When the reactant complex of the gas-phase oxygen transfer RhCl(PF3)2 + N2O → RhOCl(PF3)2 + N2 (singlet) is calculated with ωB97X-D3(BJ), the N-O distance (bond that the reaction breaks) is 1.20 Å, the N-O Mayer bond order (bond that the reaction breaks) is 1.43, the Rh-O distance (bond that the reaction forms) is 2.28 Å and the Rh-O Mayer bond order (bond that the reaction forms) is 0.20.

We ran ωB97X-D3(BJ) on the oxygen atom transfer TS, MoBr₄ + N₂O → MoOBr₄ + N₂, in the gas phase (singlet PES) (remark: spin-contaminated) and found that its N-O distance (breaking bond) is 1.48 Å, its N-O Mayer bond order (breaking bond) is 0.70, its Mo-O distance (forming bond) is 1.94 Å and its Mo-O Mayer bond order (forming bond) is 0.86.